[PBE+D3(BJ)] 2H-tungsten diselenide, -2% biaxial strain in the (0001) plane: ε⊥ (normal to the (0001) plane) = 0.790 %
[r2SCAN+D3(BJ)] Ga3 In1 S1 Se3 in P3m1, +1% biaxial strain in the (0001) plane: ε⊥ (normal to the (0001) plane) = -0.749 %
[PBE] InAlN2 in P3m1, -1% biaxial strain in the (0001) plane: ε⊥ (normal to the (0001) plane) = 0.630 %
[PBE] Al2 N5 Sc3 in R-3m, +2.4% biaxial strain in the (0001) plane: ε⊥ (normal to the (0001) plane) = -0.871 %
[PBEsol] Al3 As2 P1 in P3m1, +1.5% biaxial strain in the (0001) plane: ε⊥ (normal to the (0001) plane) = -0.798 %
[PBEsol] Ni2 S1 Sc2 Sn1 in R3m, +2% biaxial strain in the (0001) plane: ε⊥ (normal to the (0001) plane) = -1.240 %
[PBE] Mg2Cd2Zn3O7 in R3m, -1.2% biaxial strain in the (0001) plane: ε⊥ (normal to the (0001) plane) = 0.875 %
[r2SCAN+D3(BJ)] Ga4 In4 S1 Se7 in P3m1, +1.5% biaxial strain in the (0001) plane: ε⊥ (normal to the (0001) plane) = -0.908 %